ferroelectric orthorhombic HfO₂, C incorporated on the O sublattice (CO), O site surrounded by 3 Hf atoms averaging 2.10 Å away, m_tot(q = +1) = 1 μB, m_tot(q = 0) = 0 μB, q = +1 not in its ground-state configuration / HSE06 / total mass-weighted distortion ΔQ (+1/0) 3.09 amu^½ Å / maximum ionic displacement between the +1 and 0 charge states 0.15 Å
cyclo[CH₂CH₂CH₂CHCHCH]* → chd* + H* on Rh(100), chd: 1,3-cyclohexadiene / RPBE//rev-vdW-DF2 (remark: not checked against measurements) / reaction energy for separately adsorbed reactants and products -0.16 eV
AlN(0001), with NH2 on three in four of the top Al atoms and NH3 on the rest, C atom (bonded to 3 H and C; one of 3 alike) of intact adsorbed AlEt3, coverage 1.00 per nm² / PBEsol ΔSCF on r2SCAN+rVV10 geometries (remark: not checked against measurements; the slab has an unscreened polarization field) / C 1s CLS (zero at C attached to 3 H and C in gas-phase AlEt3) -2.13 eV
amorphous oxide of Ga and Zn in the atomic ratio 1:5, O atom (bonded to 4 Zn; 3.24 Å from the defect) (the higher in coupling of 2 such) at an O vacancy (charge 0; the missing O was bonded to 4 Zn; nearest metals Zn at 1.5 Å, Zn at 1.5 Å, Zn at 1.9 Å, Zn at 2.4 Å and Zn at 3.4 Å) / HSE06 on r2SCAN geometries (remark: such values missed their lab check; a learned potential made the glass) / NQCC C_Q for ¹⁷O 1.94 MHz